Compound, Space group, Functional, Formation energy from the elements [eV atom⁻¹], observed
Re3Si, "Pm-3n, No. 223", DFT (r2SCAN), 0.23, Re3Si (phase not stated): formation enthalpy -12.6 kcal/mol (298 K)